First-principles data

DFT-r2SCAN predicts that Np<sub>3</sub>NaK<sub>4</sub>O<sub>12</sub> (Im-3m) has a m<sub>e</sub>* (DOS) of 29 m0, a conduction band effective density of states N<sub>c</sub> at 300 K of 3.8e+21 per cm³, a CB1–CB2 separation within the CBM spin channel of 0.48 eV, a hole DOS effective mass of 30 m0, an effective density of states for holes at T = 300 K of 4.1e+21 per cm³ and an energy separation to the next valence band of the same spin of 0.72 eV. DFT-r2SCAN gives Cu<sub>2</sub>Ni<sub>9</sub>Cr (P4/mmm) an electric field gradient (EFG) V<sub>zz</sub> at chromium nuclei of 1.69 ×10²¹ V/m², a η of the EFG at Cr of 0.00, a Cr quadrupolar coupling constant C<sub>Q</sub> (absolute value) of 6.15 MHz, a highest-frequency Cr NQR line of 3.07 MHz, an electric field gradient (EFG) V<sub>zz</sub> at copper nuclei of 0.24 ×10²¹ V/m² and a η of the EFG at Cu of 0.00. DFT-r2SCAN predicts that NiY<sub>2</sub> (Cmc2<sub>1</sub>) has an electric field gradient (EFG) V<sub>zz</sub> at nickel nuclei of 2.38 ×10²¹ V/m², a η of the EFG at Ni of 0.92, a Ni quadrupolar coupling constant C<sub>Q</sub> (absolute value) of 9.30 MHz and a highest-frequency Ni NQR line of 5.27 MHz. DFT-r2SCAN predicts that Ga<sub>4</sub>Y<sub>3</sub>Si<sub>2</sub> (C2/m) (remark: metallic, and in good metals electrons carry most of the heat) has a bulk/shear modulus ratio of 1.38, a longitudinal speed of sound of 5.65 km s⁻¹, a transverse acoustic velocity of 3.43 km s⁻¹, an average speed of sound of 3.79 km s⁻¹, a Debye temperature of 416 K and a minimum lattice contribution to the thermal conductivity of 0.95 W m⁻¹ K⁻¹. DFT-r2SCAN gives BiLa<sub>2</sub>H<sub>2</sub>I (P-3m1) a shortest La–H bond length of 2.49 Å, a shortest La–Bi bond length of 3.25 Å and a shortest H–I bond length of 3.35 Å. DFT-r2SCAN gives FeZr<sub>5</sub>Sb<sub>3</sub> (P6<sub>3</sub>/mcm) a formation energy per atom of -0.7 eV/atom. In experiments on BiVO4 (C2/c), the refractive index is 2.5 (at 671 nm, middle principal value). r²SCAN shifted to the HSE06 gap predicts that BiVO4 (C2/c) has a refractive index in the long-wavelength limit of 2.15, an optical dielectric constant of 4.61, an index of refraction at 589 nm of 2.22, a Δn(λ → ∞) of 0.181, a 589 nm birefringence of 0.195 and an Abbe number of 23. r²SCAN+rVV10 gives Ca2NaSbCl8 (P2/m) a m*<sub>h</sub> (19° off [101]) of 0.84 m0, a m*<sub>h</sub> (22° off [10−1]) of 2.6 m0 and a hole mass along the b-axis of 4.2 m0.